Computed values

DFT (r2SCAN) gives Ni7Cu [Fm-3m] a net magnetic moment of 0.58 μB per atom. r2SCAN+rVV10 predicts that CsMnUTe3 [Cmcm] has a net magnetic moment of 0.33 μB per atom. r2SCAN+U predicts that CeAl(BO3)2 [R-3] has a net magnetic moment of 0.10 μB per atom. DFT (r2SCAN) predicts that K4BaPu3O12 [Im-3m] has a net magnetic moment of 0.30 μB per atom. DFT (r2SCAN) gives Ba2Fe2Si2C [C2/m] a net magnetic moment of 0.00 μB per atom. r2SCAN+rVV10 gives Fr2KGdAt6 [Fm-3m] a net magnetic moment of 0.70 μB per atom. DFT (r2SCAN) predicts that La2Ni3RhP4 [P-4m2] has a net magnetic moment of 0.12 μB per atom. DFT (r2SCAN) gives CoNiPt14 [Amm2] a net magnetic moment of 0.49 μB per atom. r2SCAN+rVV10 gives PbGdAuTe3 [Cmcm] a net magnetic moment of 0.00 μB per atom. r2SCAN+U gives Zn2NiTeO6 [C2/c] a net magnetic moment of 0.20 μB per atom. r2SCAN+rVV10 gives K2ScCrSe4 [P2/m] a net magnetic moment of 0.00 μB per atom. r2SCAN+U gives alluaudite-type AgCo3(HPO4)2(PO4) a net magnetic moment of 0.14 μB per atom. r2SCAN+rVV10 predicts that Cs4CeAc3S8 [R-3m] has a net magnetic moment of 0.06 μB per atom. DFT (r2SCAN) predicts that UFe2P2 [I4/mmm] has a net magnetic moment of 0.22 μB per atom. DFT (r2SCAN) gives Hf3FeRh2GaAl2 [Imm2] a net magnetic moment of 0.22 μB per atom. r2SCAN+U predicts that BaNpO3 [Pnma] has a net magnetic moment of 0.00 μB per atom. DFT (r2SCAN) gives Sc4CoRu [P4/mmm] a net magnetic moment of 0.17 μB per atom. r2SCAN+U+rVV10 gives CdMnBr4 [R-3m] a net magnetic moment of 0.83 μB per atom. r2SCAN+U gives Na5CoO4 [Pbca] a net magnetic moment of 0.00 μB per atom. r2SCAN+rVV10 predicts that C6H12Cl2MnN4O2 [P21/c] has a net magnetic moment of 0.00 μB per atom. r2SCAN+U+rVV10 gives HgVSbCl6 [P312] a net magnetic moment of 0.22 μB per atom. r2SCAN+rVV10 predicts that NiCrTe4 [C2/m] has a net magnetic moment of 0.00 μB per atom. DFT (r2SCAN) gives YCrIn5 [P4/mmm] a net magnetic moment of 0.50 μB per atom. DFT (r2SCAN) gives Mg24Zr5 [I-43m] a net magnetic moment of 0.17 μB per atom.